First-principles data

## the gas-phase reaction NH2Br → NHBr + H
a collision-limit estimate on r2SCAN-D4//PBE0-D3(BJ) results
remark: not checked against measurements
log10 of an upper bound on the high-pressure rate constant in s⁻¹ (200 °C): -24.0
log10 of an upper bound on the high-pressure rate constant in s⁻¹ (300 °C): -16.8
log10 of an upper bound on the high-pressure rate constant in s⁻¹ (400 °C): -11.8

## wet-etch step in which aqueous F⁻ breaks the Si-O bond of the SiO2 cluster model Si(OSiH3)2F-OSiH3, 3 extra explicit H2O, [etchant] = 1 M, associative pathway
ωB97M-V/C-PCM//B3LYP-D4 results
remark: this method missed its lab check
Gibbs energy barrier at 25 °C (largest rise from the reactants or any minimum reached first): 78.2 kJ/mol
log10 of the Eyring rate per bond in s⁻¹ (25 °C, 1 mol/L of etchant): -0.9

## electron-attachment-induced CHF loss from gas-phase CF3CHF giving CF3⁻, parent molecule: 1,2,2,2-tetrafluoroethyl radical
B2GP-PLYP-D3(BJ)//ωB97X-D3(BJ) results
remark: not checked against measurements
thermochemical threshold energy at 0 K: 2.25 eV

## short-circuited Re(0001)/Hf0.5Zr0.5O2(001)/Re(0001) capacitor with a polar Pca2_1 film, 8 cation planes thick, ordered alloy, hcp Re strained to fit the film, abrupt single-domain model, polarization counted from cubic fluorite, at the interface that the polarization points away from
r2SCAN+rVV10 results
remark: not checked against measurements; the electrode is strained by up to 5.5%
areal density of contacts from the film's O to the electrode's Re: 22.7 per nm²
shortest length of contacts from the film's O to the electrode's Re: 2.07 Å
mean length of contacts from the film's O to the electrode's Re: 2.16 Å
areal density of contacts from the film's Hf to the electrode's Re: 15.1 per nm²
shortest length of contacts from the film's Hf to the electrode's Re: 3.01 Å
mean length of contacts from the film's Hf to the electrode's Re: 3.35 Å

## LaOsGe3 (I4mm), r2SCAN structure
r2SCAN + SOC results
ballistic conductance per area (across the (001) plane): 0.462 ×10¹⁵ S/m²
ballistic conductance per area (across the (100) plane): 0.302 ×10¹⁵ S/m²
ballistic conductance per area (across the (110) plane): 0.294 ×10¹⁵ S/m²
ballistic conductance per area (across the (101) plane): 0.345 ×10¹⁵ S/m²
ballistic conductance per area (across the (111) plane): 0.320 ×10¹⁵ S/m²

## a Si vacancy near the interface of SiO2 on Si0.75Ge0.25(001) strained to Si, 2.0 Å into the Si0.75Ge0.25 from interface 2, at a site bonded to 4 Si
r²SCAN results
remark: one site in one model; a nearby site is lower; a lower state of another sort isn't counted; the defect moves or rebonds away from this site; includes a wider rearrangement of the stack; the carrier is trapped on other atoms nearby; not converged with the cell's size; the same calculation in HSE06 missed its lab check
effective correlation energy U (charge +1): -1.33 eV
effective correlation energy U (charge 0): 2.42 eV

## a-InGaZnO4 model prepared by cooling at 270 K/ps, Ga atom (bonded to 4 O; 3.98 Å from the defect) at an O vacancy (charge +2; the missing O was bonded to 1 In, 1 Ga and 2 Zn; nearest metals In at 2.2 Å, Ga at 2.4 Å, Zn at 2.4 Å, Zn at 2.5 Å and In at 3.6 Å)
HSE06 on r2SCAN geometries results
remark: such values missed their lab check; a learned potential made the glass
quadrupole coupling C_Q of ⁷¹Ga: 4.9 MHz

## OH-terminated amorphous SiO2 (4.1 OH nm⁻²), reaction O-H* + AsH3 → O-AsH2* + H2, cell footprint 1.45 nm²
rev-vdW-DF2//r2SCAN+rVV10 results
remark: not checked against measurements; one patch of a glass that a learned potential made; the slab has a lower form
reaction energy (from the separated reactants to the adsorbed products): 0.15 eV
reaction energy (from the separated reactants to the separated products): 0.23 eV
desorption energy of the gaseous product: 0.08 eV

## beta-gallium(III) oxide, Li atom occupying a Ga lattice site, 4-fold O-coordinated Ga site, mean distance 1.84 Å, total magnetic moment 2 μB for q = 0 and 1 μB for q = -1
HISS results
remark: the host also self-traps holes; such values missed their lab check
vertical emission energy if radiative (hole capture at charge -1): 0.61 eV
vertical photoionization energy (hole release from charge 0): 3.45 eV

## SiH4(ads) → SiH3(ads) + H(ads) on Mo(110) at an O precoverage of 10.7 nm⁻², 1.12 nm² of surface per periodic cell
optB88-vdW//rev-vdW-DF2 results
remark: the same calculation in rev-vdW-DF2 missed its lab check on clean surfaces' barriers; an adsorbed state may be short-lived; it may split as it lands; the layer has a lower arrangement that the search missed
activation barrier from the adsorbed reactant: 0.52 eV

## Al2O3 film on the Al0.25Ga0.75N(0001) substrate, O atom (bonded to 3 Al at 1.85 to 1.90 Å; 2.4 Å from the defect's centre; 1.3 Å into the amorphous Al2O3 from the interface at the N face (000-1) of Al0.25Ga0.75N) at an O vacancy (charge +1; spin moment 1 μB; 3.2 Å into the amorphous Al2O3 from the interface at the N face (000-1) of Al0.25Ga0.75N) in a stack
HSE06 ΔSCF results
remark: atoms' shifts narrowly missed their lab check; one small model of the interface; the glass has partly ordered; the mean of any spin-split line
core-level O 1s binding-energy shift (relative to the mean line inside the amorphous Al2O3 without the defect): 0.86 eV

## OH-terminated amorphous Ta2O5 (4.7 OH nm⁻²), reaction [C5H7O2]* + HfCl4 → Cl* + [C5H7O2]HfCl3* at a full inhibitor layer of acetylacetone (enol) (bound by Hacac + OH* → C5H7O2* + H2O; 3.1 per nm²), cell footprint 1.27 nm²
ωB97M-V//r2SCAN+rVV10 results
remark: not checked against measurements; in the adsorbed product the ligand only bridges to the surface; one patch of a glass that a learned potential made; the slab has a lower form
reaction energy (from the separated reactants to the adsorbed products): -1.32 eV

## 4H-silicon carbide, Ni interstitial, net spin moment: 1 μB for charge +1, 0 μB for charge 0
HISS results
remark: such values missed their lab check
emission width at 0 K (electron capture at charge +1): 0.39 eV

## polar orthorhombic (Pca21) Hf0.5Zr0.5O2 with Y on 12.5% of the cation sites, Ce on 6.25% of the cation sites and compensating vacancies on 3.12% of the O sites, stress-free, one quasi-random Hf13Zr13Y4Ce2O62 cell, uniform polarization reversal with oxygen crossing the cation planes, through Pbcm
r2SCAN+rVV10 results
remark: the polar phase is strongly distorted; a more distorted form of the stress-free polar phase is lower
mean travel of the anions relative to the cations: 0.844 Å
effective charge of an anion over its travel: -1.98 e

## Si0.5Ge0.5(100)-(2×1) with the dangling bond of every dimer atom saturated by one H, C atom (in C9H24HfN3; bonded to 3 H and N; one of 3 alike) of the adsorbed product of the step Si-H* + Hf(NEtMe)4 → Si-Hf(NEtMe)3* + HNEtMe, adsorbed at an areal density of 0.82/nm²
r2SCAN ΔSCF on r2SCAN+rVV10 geometries results
remark: its lab check passed, but had no case like this; one random arrangement of the alloy; the product may have lower forms
core-level C 1s binding energy (from the vacuum level of the adsorbate-free surface, calibrated to one measured line): 290.29 eV

## amorphous mixed oxide of indium, gallium and zinc in the atomic proportions 1:2:1, O atom (neighbours Ga at 1.85 Å (which has 4 O), Ga at 1.87 Å (4 O), Zn at 1.99 Å (3 O); 2.55 Å from the defect) at an O vacancy (charge 0; the missing O was bonded to 1 In, 2 Ga and 1 Zn; nearest metals In at 1.4 Å, Ga at 1.8 Å, Zn at 2.5 Å, Ga at 2.5 Å and Ga at 3.5 Å), spectrum broadened by 1 eV, photon energies calibrated using the experimental ZnO peak
r2SCAN with a full core hole results
remark: not checked against measurements; a learned potential made the glass
peak cross-section of the O K-edge absorption (1st of 2 peaks): 1.09 Mb
peak cross-section of the O K-edge absorption (2nd of 2 peaks): 0.49 Mb

## gaseous MnMe(CO)2, name: dicarbonyl(methyl)manganese
binary-encounter-Bethe (BEB) theory on Hartree-Fock orbitals with an ωB97M-V threshold results
remark: not checked against measurements; Hartree-Fock's electronic state may differ from DFT's
total electron-impact ionization cross section at 8 eV: 0.140 Å²
total electron-impact ionization cross section at 10 eV: 0.465 Å²
total electron-impact ionization cross section at 12 eV: 0.965 Å²
total electron-impact ionization cross section at 15 eV: 1.80 Å²
total electron-impact ionization cross section at 20 eV: 3.69 Å²
total electron-impact ionization cross section at 30 eV: 7.13 Å²

## gas-phase dissociative ionization e⁻ + InMe2(CF3) → InMe2 + CF3⁺ + 2 e⁻
r2SCAN-D4//ωB97X-D3(BJ) results
remark: not checked against measurements
thermochemical threshold energy at 0 K: 11.66 eV

## diffusion of Cr along the fcc Au Σ5 (310)[001] symmetric tilt GB
r²SCAN results
remark: this method missed its lab check; may depend on the cell's width; metastable, as the host can rebuild around the defect
segregation energy from its most stable site in bulk Au (negative if bound): -0.01 eV

## orthorhombic TiSi2 (titanium disilicide) (#70), unsupported 1.07-nm-thick nanosheet with (001) faces, made, axes chosen so that a < b < c, 5-atomic-layer slab, ordered oxygen overlayer on the upper surface, coverage 5.1 atoms nm⁻², 300 K, current in the [100] direction
RPBE on rescaled r2SCAN geometries results
remark: not checked against measurements; for the clean film: functionals differ widely on its moments
ratio to the clean film's ballistic conductance (along the same crystal direction): 0.974

## breaking of the Si-N bond by H2F3⁻(aq) in SiN_x modeled as the cluster Si(NHSiH3)2(OH)-NHSiH3, 3 extra explicit H2O, [etchant] = 1 M, associative pathway
B3LYP-D4/C-PCM results
remark: this method missed its lab check; ωB97M-V's Si-N barriers are far below those from measured etch rates
Gibbs energy rise at 25 °C (between the two points that set ωB97M-V's barrier): 52.8 kJ/mol

## [Al(NH2OH)(OH)(H2O)4]2+ (solvent: water), octahedral, singlet, ligand bound by 1 O on N, protonated at amine N; ligand, in any protonation state: hydroxylamine
B3LYP-D4/C-PCM with 12 explicit outer waters results
mean bond length from Al to the ligand's O on N: 1.897 Å
mean bond length from Al to hydroxide: 1.823 Å
mean bond length from Al to water: 1.949 Å
number of hydrogen bonds donated to the outer waters: 10
number of hydrogen bonds accepted from the outer waters: 4

## Al substituting for Mo at the (112)[1-10] symmetric tilt grain boundary in C11b MoSi2, 4.89 solute atoms per nm²
PBEsol + Landauer transport results
remark: the same calculation in r2SCAN missed its lab check on pure metals' clean boundaries; may not be converged; sensitive to the cell, as the crystal has few channels
specific resistance added to the clean boundary's: -1.8 fΩ m²
specific resistance: 11.9 fΩ m²
mean electron reflection probability: 63.2 %
Landauer conductance per area: 0.05324 ×10¹⁵ S/m²

## amorphous In-Ga oxide (In:Ga = 2:1), Ga atom (neighbours O at 1.82, 1.86 and 1.96 Å; nearest metal In at 2.84 Å; 2.68 Å from the defect) with the most spin in its sphere at an O vacancy holding one H (charge 0; as H on metal; the missing O was bonded to 2 In and 1 Ga; nearest metals In at 1.9 Å, In at 2.0 Å, Ga at 2.7 Å, In at 3.4 Å and In at 3.6 Å)
HSE06 on r2SCAN geometries results
remark: not checked against measurements; a learned potential made the glass; it may ionize in a larger cell; this method's Ga and In couplings were 30 to 70% too small in two measured radicals; the isotropic part lacks core polarization; this form is never the stable one in HSE06
isotropic ⁶⁹Ga hyperfine coupling: 2235 MHz
principal ⁶⁹Ga hyperfine value (smallest in size): 2156 MHz
principal ⁶⁹Ga hyperfine value (middle in size): 2157 MHz
principal ⁶⁹Ga hyperfine value (largest in size): 2393 MHz

## single Zn impurity in OSG (SiCOH) with a CH3/Si ratio of 1, charge state q = +1, electron chemical potential at midgap, average over the cells' most stable sites
DD-PBE0 on r2SCAN geometries results
remark: not checked against measurements; the glass is a bond-switching model
solution energy (against a free Zn atom): 0.80 eV

## GaN (gallium nitride), vacancy-Mn pair (V_Ga–Mn_Ga), net spin moment: 3 μB for charge -2, 4 μB for charge -3
DD-r2SCAN + one-dimensional multiphonon theory with HSE06 coupling results
remark: such values missed their lab check badly, and real capture can be far faster
direct multiphonon capture cross-section at 300 K (electron capture at charge -2): 9.3e-20 cm²

## the gas-phase reaction SnMe3(NH2) → SnMe2(NH2) + Me
a collision-limit estimate on PBE0-D3(BJ) results
remark: not checked against measurements
log10 of an upper bound on the high-pressure rate constant in s⁻¹ (200 °C): -11.9
log10 of an upper bound on the high-pressure rate constant in s⁻¹ (300 °C): -6.7
log10 of an upper bound on the high-pressure rate constant in s⁻¹ (400 °C): -3.0

## breakdown of RhO(CH2CHCHCH2) already adsorbed on rhodium (111) into RhO* and CH2CHCHCH2*
optB88-vdW//rev-vdW-DF2 results
remark: this method puts whole depositions too far uphill
reaction energy (each species adsorbed separately): 0.25 eV

## clean (10-10) surface of AlN, O atom (in O2; bonded to O, and to Al of the surface; one of 2 alike) of reacted H2O2 (split into O2 (on Al) and 2 × H (on N)), adsorbed at an areal density of 1.08/nm²
HSE06 ΔSCF on r2SCAN+rVV10 geometries results
remark: not checked against measurements; other products may be lower; less sure, as electrons probably drifted into a level that the hole pulls down
core-level O 1s binding-energy shift (relative to O bonded to H and O in gaseous H2O2): -5.45 eV

## decomposition of surface-bound NH3 to surface-bound NH2 and hydrogen adatom on W(110)
non-spin-polarized r2SCAN+rVV10//rev-vdW-DF2 in VASP results
remark: the same calculation in rev-vdW-DF2 missed its lab check; these minima needn't be the lowest
forward barrier from the local minimum just before the transition state: 0.846 eV
reverse barrier from the local minimum just after the transition state: 1.835 eV

## Si–O cleavage reaction Si(CH3)3–OSiH3 + F⁻ + NH4⁺ in water (cluster model of low-k OSG), 3 extra explicit H2O, [preassociated etchant] = 1 M, associative mechanism
ωB97M-V/SMD//B3LYP-D4 results
remark: this method missed its lab check
Gibbs energy barrier at 25 °C (largest rise from the reactants or any minimum reached first): 80.8 kJ/mol
log10 of the Eyring rate per bond in s⁻¹ (25 °C, 1 mol/L of preassociated etchant): -1.4

## Ge (germanium), C at a substitutional site, electrically neutral
r²SCAN results
on-site force constant of C (in any direction): 11.3 eV/Å²